- OH-terminated amorphous Al2O3 (7.2 OH nm⁻²), reaction [C6H6N]* + W(CO)6 → [C6H6N]W(CO)5* + CO at a full inhibitor layer of aniline (bound by aniline + OH* → C6H6N* + H2O; 4.5 per nm²), less one molecule per cell,, at a gas pressure of 10 Pa, in a 1.11 nm² simulation cell: transition-state theory on r2SCAN+rVV10 (remark: not checked against measurements; one patch of a glass that a learned potential made; the slab has a lower form; with estimated vibrations) activation energy for reaction out of the adsorbed state from the Arrhenius equation at 250 °C 1.82 eV, log10 of the pre-exponential factor for the reaction from the adsorbed state in s⁻¹ at 250 °C 12.1, common logarithm of the forward reaction rate coefficient (per second, from the adsorbed state) at 250 °C -5.4, log10(k_rev/s⁻¹) at 250 °C 4.8, log10 of the reaction probability per impingement at T = 250 °C -18.4
- bare TiN(100), reaction [C4H9S]* + Mo(cht)(CO)3 → [C4H9S]Mo(cht)(CO)2* + CO (Mo(cht)(CO)3 = tricarbonyl(cycloheptatriene)molybdenum) at a full inhibitor layer of butanethiol (bound by BuSH → C4H9S* + ½ H2; 5.6 per nm²), 1.78 nm² cell, gas at 10 Pa: transition-state theory on r2SCAN+rVV10 (remark: not checked against measurements; from a constrained structure, not a true saddle; its electronic state is in doubt; the reference layer relaxed to a lower form; with estimated vibrations) activation energy for reaction out of the adsorbed state from the Arrhenius equation at 250 °C 5.13 eV, log10 of the pre-exponential factor for the reaction from the adsorbed state in s⁻¹ at 250 °C 10.8, common logarithm of the forward reaction rate coefficient (per second, from the adsorbed state) at 250 °C -38.6
- amorphous Si3N4 with 4.3 NH2 and 4.3 NH per nm², reaction N-H* + Ru(EtCp)(NC4H4) → N-Ru(EtCp)* + pyrrole (Ru(EtCp)(NC4H4) = (ethylcyclopentadienyl)(pyrrolyl)ruthenium) at a full inhibitor layer of acetic acid (bound by AcOH + NH2* → C2H3O2* + NH3; 4.3 per nm²), less one molecule per cell,, 1.16 nm² cell, gas at 10 Pa: transition-state theory on rev-vdW-DF2//r2SCAN+rVV10 (remark: not checked against measurements; its edge-sharing tetrahedra may be unusually reactive; one patch of a glass that a learned potential made; the slab has a lower form; with estimated vibrations) activation energy for reaction out of the adsorbed state from the Arrhenius equation at 250 °C 2.01 eV, common logarithm of the forward reaction rate coefficient (per second, from the adsorbed state) at 250 °C -7.2, log10(k_rev/s⁻¹) at 250 °C 13.0, E_a for desorption of the gaseous product (Arrhenius, 250 °C) 0.85 eV, common logarithm of k_des in s⁻¹ for the volatile product at 250 °C 10.5, log10 of the reaction probability per impingement at T = 250 °C -20.0
- bare W(110) slab, reaction MoOCl4 → MoOCl3* + Cl* at a full inhibitor layer of acetic acid (bound by AcOH → C2H3O2* + ½ H2; 7.4 per nm²), at a gas pressure of 10 Pa, in a 1.48 nm² simulation cell: transition-state theory on optB88-vdW//r2SCAN+rVV10 (remark: not checked against measurements; each molecule is taken to wait as the bound ion; from a constrained structure, not a true saddle; the adsorbed precursor is ionized, so this holds only at about one per cell; the inhibitors move aside, over an unknown barrier; the top may be a constrained point on the way into the layer; with estimated vibrations) activation energy for reaction out of the adsorbed state from the Arrhenius equation at 400 °C 2.76 eV, common logarithm of the forward reaction rate coefficient (per second, from the adsorbed state) at 400 °C -8.8, log10 of the gross forward rate per site in s⁻¹ at 400 °C, not corrected for the reverse reaction -8.8
- OH-terminated amorphous SiO2 (4.1 OH nm⁻²), reaction O-H* + HfI4 → O-HfI3* + HI at a full inhibitor layer of bis(dimethylamino)dimethylsilane (bound by SiMe2(NMe2)2 + H* → SiC4H12N* + C2H7N; 2.1 per nm²), less one molecule per cell,, at a gas pressure of 10 Pa, in a 1.45 nm² simulation cell: transition-state theory on ωB97M-V//r2SCAN+rVV10 (remark: not checked against measurements; an unconfirmed saddle; one patch of a glass that a learned potential made; the reference layer relaxed to a lower form; the slab has a lower form; with estimated vibrations) activation energy for reaction out of the adsorbed state from the Arrhenius equation at 250 °C 0.73 eV, common logarithm of the forward reaction rate coefficient (per second, from the adsorbed state) at 250 °C 6.1, log10(k_rev/s⁻¹) at 250 °C 9.7, log10 of the reaction probability per impingement at T = 250 °C -0.4
- bare Ru(0001) slab, reaction Ru(EtCp)2 → C14H17Ru* + H* (by C-H scission; Ru(EtCp)2 = bis(ethylcyclopentadienyl)ruthenium) at a full inhibitor layer of thiophene (bound by thiophene → C4H4S*; 2.5 per nm²), less one molecule per cell,, at a gas pressure of 10 Pa, in a 1.57 nm² simulation cell: transition-state theory on rev-vdW-DF2//r2SCAN+rVV10 (remark: not checked against measurements; an unconfirmed saddle; with estimated vibrations) activation energy for reaction out of the adsorbed state from the Arrhenius equation at 250 °C 0.51 eV, common logarithm of the forward reaction rate coefficient (per second, from the adsorbed state) at 250 °C 8.0, log10(k_rev/s⁻¹) at 250 °C 10.0, log10 of the reaction probability per impingement at T = 250 °C -1.6
- amorphous HfO2 with 6.7 OH per nm², reaction O-H* + HfCp2Me2 → O-Hf(C5H5)2Me* + CH4 (HfCp2Me2 = bis(cyclopentadienyl)dimethylhafnium), 1.19 nm² cell, gas at 10 Pa: transition-state theory on r2SCAN+rVV10 (remark: this method missed its lab check on sticking probabilities; one patch of a glass that a learned potential made) activation energy for reaction out of the adsorbed state from the Arrhenius equation at 250 °C 0.71 eV, log10 of the pre-exponential factor for the reaction from the adsorbed state in s⁻¹ at 250 °C 11.3, common logarithm of the forward reaction rate coefficient (per second, from the adsorbed state) at 250 °C 4.4, log10(k_rev/s⁻¹) at 250 °C -10.9, log10 of the reaction probability per impingement at T = 250 °C -2.7
- bare Mo(110) slab, reaction Mo(NtBu)2(NMe2)2 → Mo(NtBu)2(NMe2)* + NMe2* (Mo(NtBu)2(NMe2)2 = bis(tert-butylimido)bis(dimethylamido)molybdenum) at a full inhibitor layer of butylphosphonic acid (bound by BuPO3H2 → PC4H10O3* + ½ H2; 5.9 per nm²), at a gas pressure of 10 Pa, in a 1.54 nm² simulation cell: transition-state theory on r2SCAN+rVV10 (remark: not checked against measurements; a structure isn't fully relaxed; a surface atom is drawn up, over an unknown barrier; an inhibitor lifts off the surface, over an unknown barrier; from a constrained structure, not a true saddle; includes a rearrangement of the surface; its electronic state is in doubt; the inhibitors move aside, over an unknown barrier; with estimated vibrations) activation energy for reaction out of the adsorbed state from the Arrhenius equation at 250 °C 4.84 eV, log10 of the pre-exponential factor for the reaction from the adsorbed state in s⁻¹ at 250 °C 8.5, common logarithm of the forward reaction rate coefficient (per second, from the adsorbed state) at 250 °C -38.2, log10 of the reaction probability per impingement at T = 250 °C -53.0